Simulation summary

NbN in Fm-3m, in compression along [100], other stresses relaxed | r2SCAN meta-GGA (remark: in r2SCAN the structure is unstable, or nearly so, even before it's strained) | volumetric strain (expansion positive) under 23% compressive strain -4.4 % | volumetric strain (expansion positive) under 23.5% compressive strain -3.7 % | volumetric strain (expansion positive) under 24% compressive strain -2.0 % | volumetric strain (expansion positive) under 24.9% compressive strain 0.4 % | volumetric strain (expansion positive) under 26% compressive strain 3.0 % | volumetric strain (expansion positive) under 26.5% compressive strain 6.0 %
CoSi2 in Fm-3m, fluorite-type structure, in shear on (110) along [1-10], other stresses relaxed | r2SCAN meta-GGA | relative volume change at 1.4% shear strain 0.0 % | relative volume change at 3.5% shear strain 0.0 % | relative volume change at 7% shear strain 0.1 % | relative volume change at 10.5% shear strain 0.3 % | relative volume change at 14% shear strain 0.6 % | relative volume change at 17.5% shear strain 0.9 %
HfO2 in Pca21, polar orthorhombic structure, axes b < c < a, in tension along [010], other stresses relaxed | r2SCAN meta-GGA | relative change in volume ΔV/V_0 under 1% tensile strain 0.4 % | relative change in volume ΔV/V_0 under 2.5% tensile strain 1.1 % | relative change in volume ΔV/V_0 under 5% tensile strain 2.3 % | relative change in volume ΔV/V_0 under 7.5% tensile strain 3.4 % | relative change in volume ΔV/V_0 under 10% tensile strain 4.4 % | relative change in volume ΔV/V_0 under 12.5% tensile strain 5.4 %
hexagonal Pd2Si (palladium silicide) in P-62m, structure type Fe2P, tensile axis ∥ [2-1-10], other σ_ij = 0 | r2SCAN meta-GGA | relative change in volume ΔV/V_0 under 1% tensile strain 0.1 % | relative change in volume ΔV/V_0 under 2.5% tensile strain 0.4 % | relative change in volume ΔV/V_0 under 5% tensile strain 0.9 % | relative change in volume ΔV/V_0 under 7.5% tensile strain 1.4 % | relative change in volume ΔV/V_0 under 10% tensile strain 2.0 % | relative change in volume ΔV/V_0 under 12.5% tensile strain 2.5 %
orthorhombic ZrO2 (zirconia) in Pca2_1, polar o-phase (b < c < a setting), uniaxial tensile stress along [010], lateral stresses relaxed | r2SCAN meta-GGA | relative change in volume ΔV/V_0 under 13.8% tensile strain 5.7 % | relative change in volume ΔV/V_0 under 15% tensile strain 6.3 % | relative change in volume ΔV/V_0 under 16.2% tensile strain 7.5 % | relative change in volume ΔV/V_0 under 17.5% tensile strain 9.2 %
tetragonal IrO2 (iridium oxide) in P4_2/mnm, rutile-type lattice, shear plane (010), shear direction [001], with relaxation of all other stresses | r2SCAN meta-GGA (remark: run without spin, though a magnetic state lies lower at the highest stress; past the peak, where the crystal may have given way) | relative volume change at 42.9% shear strain -4.2 %
TaAl3 in I4/mmm, D022 structure, in hydrostatic tension | r2SCAN meta-GGA | ΔV/V_0 at an average linear strain of 0.8% 2.4 % | ΔV/V_0 at an average linear strain of 2% 6.1 % | ΔV/V_0 at an average linear strain of 4% 12.5 % | ΔV/V_0 at an average linear strain of 6% 19.1 % | ΔV/V_0 at an average linear strain of 8% 26.0 % | ΔV/V_0 at an average linear strain of 10% 33.1 %
Ge (germanium) in Fd-3m, ordered alloy with Ga substituting for 1 of 16 Ge atoms, neutral Ge15Ga supercell, space group R3m, uniaxial tension along [111], all other stress components relaxed | r2SCAN meta-GGA | relative change in volume ΔV/V_0 under 1% tensile strain 0.5 % | relative change in volume ΔV/V_0 under 2.5% tensile strain 1.4 % | relative change in volume ΔV/V_0 under 5% tensile strain 3.1 % | relative change in volume ΔV/V_0 under 7.5% tensile strain 5.0 % | relative change in volume ΔV/V_0 under 10% tensile strain 7.0 % | relative change in volume ΔV/V_0 under 12.5% tensile strain 9.1 %
GaAs in F-43m, ordered alloy with Mn on 1 of 8 Ga sites, neutral Ga7MnAs8 cell of symmetry F-43m, in shear on (111) along [11-2], other stresses relaxed | r2SCAN meta-GGA | relative volume change at 35.9% shear strain -4.2 % | relative volume change at 36.8% shear strain -4.6 % | relative volume change at 38.5% shear strain -5.3 %
Mo3Al in Pm-3n, Cr3Si-type structure, in shear on (001) along [010], other stresses relaxed | r2SCAN meta-GGA | relative volume change at 21% shear strain 1.8 % | relative volume change at 24.5% shear strain 2.5 % | relative volume change at 28% shear strain 3.3 % | relative volume change at 31.5% shear strain 4.0 % | relative volume change at 35% shear strain 4.9 % | relative volume change at 38.5% shear strain 5.9 %
HfC in Fm-3m, in shear on (111) along [11-2], other stresses relaxed | r2SCAN meta-GGA (remark: past the first instability in r2SCAN) | relative volume change at 42% shear strain 14.3 % | relative volume change at 45.5% shear strain 16.4 % | relative volume change at 49% shear strain 18.5 %
TiN (titanium nitride) in Fm-3m, ordered alloy with Mo substituting for 1 of 8 Ti atoms, neutral Ti7MoN8 cell of symmetry Fm-3m, in tension along [100], other stresses relaxed | r2SCAN meta-GGA | relative change in volume ΔV/V_0 under 1% tensile strain 0.6 % | relative change in volume ΔV/V_0 under 2.5% tensile strain 1.6 % | relative change in volume ΔV/V_0 under 5% tensile strain 3.3 % | relative change in volume ΔV/V_0 under 7.5% tensile strain 5.1 % | relative change in volume ΔV/V_0 under 10% tensile strain 6.7 % | relative change in volume ΔV/V_0 under 12.5% tensile strain 8.4 %
hexagonal WC (tungsten carbide) in P-6m2, WC prototype, uniaxial deformation normal to the (0001) plane, zero transverse strain | r2SCAN meta-GGA | relative change in volume ΔV/V_0 under 1.2% tensile strain 1.2 % | relative change in volume ΔV/V_0 under 3% tensile strain 3.0 % | relative change in volume ΔV/V_0 under 6% tensile strain 6.0 % | relative change in volume ΔV/V_0 under 9% tensile strain 9.0 % | relative change in volume ΔV/V_0 under 12% tensile strain 12.0 %
Ru in P63/mmc, in shear on (11-22) along [-1-123], other stresses relaxed | r2SCAN meta-GGA | relative volume change at 1.4% shear strain 0.0 % | relative volume change at 3.5% shear strain 0.0 % | relative volume change at 7% shear strain 0.2 %
tetragonal TiO2 (titanium dioxide) in P4_2/mnm, rutile-type lattice, shear plane (110), shear direction [001], with relaxation of all other stresses | r2SCAN meta-GGA (remark: past the first instability in r2SCAN) | relative volume change at 3.5% shear strain 0.0 % | relative volume change at 7% shear strain 0.1 % | relative volume change at 10.5% shear strain 0.3 % | relative volume change at 14% shear strain 0.5 % | relative volume change at 17.5% shear strain 0.8 % | relative volume change at 21% shear strain 1.1 %
CuBe in Pm-3m, in shear on (112) along [-1-11], other stresses relaxed | r2SCAN meta-GGA (remark: the structure may change to another form before the highest stress) | relative volume change at 24.5% shear strain 1.3 % | relative volume change at 26.2% shear strain 1.4 % | relative volume change at 28% shear strain 1.6 % | relative volume change at 28.6% shear strain 1.6 % | relative volume change at 29.2% shear strain 1.6 % | relative volume change at 30.3% shear strain 1.7 %